Simulation summary

barium palladium selenide BaPdSe3 in P6_3/mmc | PBEsol+DMFT | max. long-lived d moment (PM state): 0.000 μ_B | max. d-shell μ_inst: 0.881 μ_B | mass enhancement m*/m: 1.011
FeCoPtNi5 intermetallic in Pmm2 | EAM (force field) | bulk modulus: 184 GPa
TaNb2Se6H3 in Cm, Cm configuration, 33% heteroatomic pairs | HSE06+D3 | mass per unit volume: 6.998 g/cm³ | average nearest-neighbor distance: 2.287 Å | cell length a: 5.876 Å | lattice parameter b: 10.18 Å | c: 13.53 Å | lattice angle β of the conventional cell: 98.33 deg
V2CrMn intermetallic in P4/mmm | DFT-LDA | θ_D from elastic constants: 569.1 K
iron palladium antimonide FePd5Sb in P4/mmm | AM05 | electronic density of states near the Fermi level (within about 0.4 eV): 0.554 states/eV per atom | maximum site-projected spin moment: 3.327 μ_B
AgO2F in C2221 | HSE06+D3(BJ) (remark: doubtful) | calculated band gap: 0.30 eV
Mn3Pd5 intermetallic in P2/m | HSE06 hybrid DFT (remark: doubtful: it includes the strain energy of another functional's geometry) | ΔE_f: -0.61 eV per atom
CO2 in P6_222 | GLLB-SC (remark: doubtful) | direction-averaged hole mass m_h (harmonic mean): 1.782 m0
Ru3Ni in Imm2 | DFT (PBEsol) | ΔE_f: 0.11 eV per atom
BN in Fmm2, +3% shear strain between [100] and [010] | r2SCAN+rVV10 | average nearest-neighbor distance: 1.444 Å | minimum distance from B to its nearest neighbors: 1.444 Å | longest B bond length in the first coordination shell: 1.445 Å
Sr3MoO6 in C2/m | r2SCAN meta-GGA | E_onset (α = 10 μm⁻¹): 3.201 eV | spectral reflectance at 589 nm: 16.20 % | n(589 nm): 2.347 | Im(ñ) at 589 nm: 0.000 | n(193 nm): 2.043 | Im(ñ) at 193 nm: 0.106
TaPt7 intermetallic in Fm-3m | GFN1-xTB (tight binding) | average volume per atom: 16.7 Å³ per atom
CuAuSn6 intermetallic in R-3 | SG4 | average volume per atom: 23.6 Å³ per atom
Hf3C2Sb in P6_3/mmc, +1.5% biaxial strain in (0001), no Poisson relaxation | DFT (PBEsol) | electronic density of states near the Fermi level (within about 0.4 eV): 0.347 states/eV per atom | E_strain: 8.671 meV/atom | mean biaxial stress (tension positive): 5.934 GPa
potassium cadmium chloride K4CdCl6 in R-3c, (0001) in-plane biaxial strain of -3% | HSE06 hybrid DFT | calculated lowest direct bandgap: 5.568 eV | E_strain: 6.620 meV/atom | mean biaxial stress (tension positive): -1.145 GPa
gallium cobalt fluoride GaCoF6 in R-3, pressure: 5 GPa | DFT (PBEsol) | calculated band gap: 0.00 eV